Calculations on the elementary step CH<sub>3</sub>CCHC* + * → CH<sub>2</sub>CCHC* + H* on Ru(10-11) with r²SCAN+rVV10//rev-vdW-DF2 (remark: the same calculation in rev-vdW-DF2 missed its lab check) yield an activation barrier from the adsorbed reactant of 0.44 eV.

Calculations on the reaction Mo(N(CH3)2)4* → Mo(CH3NCH2)(N(CH3)2)3* + H* on Mo(110) precovered with 9.1 C per nm² (1.75 nm² cell) with r²SCAN+rVV10//rev-vdW-DF2 (remark: the same calculation in rev-vdW-DF2 missed its lab check on clean surfaces' barriers; the surface itself rearranges; the layer rearranges into a lower form than its reference; it may split as it lands; the layer has a lower arrangement that the search missed; counts from the reactant's rearranged layer; may include a further rebuilding of the surface) yield an activation barrier from the adsorbed reactant of 0.87 eV.